First-principles data

When BiAsS2I2 [Pmc2_1, No. 26] is calculated with PET-OMat-S+D3(BJ) (machine-learned potential), the formation energy is -0.5 eV atom⁻¹.
When ScAlO3 [R3c, No. 161] is calculated with DFT (PBE), the formation energy is -3.4 eV atom⁻¹.
We ran SevenNet-l3i5 (machine-learned potential) on a free-standing 2D crystal of NbSTe [R3m, No. 160] (layer count 1) (remark: doubtful: it includes the strain energy of another functional's geometry) and found that its formation energy is -0.7 eV atom⁻¹.
When Ge5S2Te3 [Cm] is calculated with DFT (PBEsol), the formation energy is -0.2 eV atom⁻¹.
When AlInPAs [Pm, No. 6] is calculated with DFT (PBE), the formation energy is -0.4 eV atom⁻¹.
We ran MS2 on GeTi2SnO8 [R3m] (remark: doubtful: it includes the strain energy of another functional's geometry) and found that its formation energy is -2.2 eV atom⁻¹.
We ran r2SCAN meta-GGA on HfSiC2 [R3m, No. 160] (remark: doubtful) and found that its formation energy is -0.2 eV atom⁻¹.
When CoPtGeSi [Pmc2_1, No. 26] is calculated with r2SCAN meta-GGA, the formation energy is -0.4 eV atom⁻¹.
When WSn2 [P6_222, No. 180] is calculated with DFT (PBE), the formation energy is 0.5 eV atom⁻¹.
We ran DFT (PBE) on In2AlSbAs2 [P3m1, No. 156] and found that its formation energy is -0.2 eV atom⁻¹.
We ran MACE-MPA-0 (machine-learned potential) on In4Sb3As [P-43m, No. 215] and found that its formation energy is -0.1 eV atom⁻¹.
We ran r2SCAN+D3(BJ) on CaFI [P6_3/mmc, No. 194] (remark: doubtful: it includes the strain energy of another functional's geometry) and found that its formation energy is -2.9 eV atom⁻¹.
We ran rev-vdW-DF2 on CGeSi4 [Imm2, No. 44] (remark: doubtful: it includes the strain energy of another functional's geometry) and found that its formation energy is 0.2 eV atom⁻¹.
When Hf3As2S3 [P-62m, No. 189] is calculated with PET-OMat-S (machine-learned potential), the formation energy is -1.1 eV atom⁻¹.
When TaSbNbVO10 [Pm, No. 6] is calculated with revPBE (remark: doubtful: it includes the strain energy of another functional's geometry), the formation energy is -2.0 eV atom⁻¹.
We ran r2SCAN meta-GGA on Sc2CuAg [Fm-3m, No. 225] (remark: doubtful: it includes the strain energy of another functional's geometry) and found that its formation energy is -0.3 eV atom⁻¹.
When TaWS4 [Cm, No. 8] is calculated with optB88-vdW, the formation energy is -1.1 eV atom⁻¹.
We ran DFT (PBEsol) on MoPtNi [Imm2, No. 44] and found that its formation energy is -0.3 eV atom⁻¹.
When a sheet of GeBiSbTe4 [C2/m] (1 layer) is calculated with optB86b-vdW (remark: doubtful: it includes the strain energy of another functional's geometry), the formation energy is -0.1 eV atom⁻¹.
Experimentally, HgTe (F-43m) has a formation enthalpy of -7.6 kcal/mol (298 K). When wurtzite HgTe [P63mc] is calculated with r2SCAN meta-GGA (remark: doubtful: it includes the strain energy of another functional's geometry), the formation energy is -0.2 eV atom⁻¹.
When CrSi (P213) is measured, the formation enthalpy is -53.6 kJ/mol. When B20 CrSi is calculated with PET-OMat-S (machine-learned potential), the formation energy is -0.3 eV atom⁻¹.
When VGe2 [P6_222, No. 180] is calculated with r2SCAN meta-GGA (remark: doubtful: it includes the strain energy of another functional's geometry), the formation energy is -0.1 eV atom⁻¹.
We ran SevenNet-0 (machine-learned potential) on Na4CuPdF8 [P-1, No. 2] and found that its formation energy is -2.1 eV atom⁻¹.
When Ga6TeSe3S2 [Cm] is calculated with DFT-LDA (remark: doubtful: it includes the strain energy of another functional's geometry), the formation energy is -0.6 eV atom⁻¹.